compound  symmetry  system  functional  remark  result
orthorhombic C₆H₆CuN₅  #59  hole-type charge carriers  r2SCAN + SOC  -  Seebeck coefficient at 900 K (doping 1e+18 per cm³) 799 μV/K; Seebeck coefficient at 900 K (doping 1e+19 per cm³) 601 μV/K; Seebeck coefficient at 900 K (doping 1e+20 per cm³) 402 μV/K; Seebeck coefficient at 900 K (doping 1e+21 per cm³) 201 μV/K
hexagonal ordered Ba₀.₅Ca₀.₅As  #189  hole-type charge carriers  r2SCAN + SOC  The undoped crystal's own electrons and holes change the coefficient by 10 μV/K or more up to 10¹⁹ per cm³ at 300 K, up to 10²⁰ at 600 K and up to 10²⁰ at 900 K, and the second set's often at heavier doping and lower temperature too. Those values, of which some even have their sign reversed, hang on the gap, and on giving electrons and holes the same relaxation time. r2SCAN usually makes a gap too narrow. HSE06 gives these bands a gap of 0.46 eV  Seebeck coefficient at 300 K (doping 1e+18 per cm³) -12 μV/K; Seebeck coefficient at 300 K (doping 1e+19 per cm³) 237 μV/K; Seebeck coefficient at 300 K (doping 1e+20 per cm³) 98 μV/K; Seebeck coefficient at 300 K (doping 1e+21 per cm³) 45 μV/K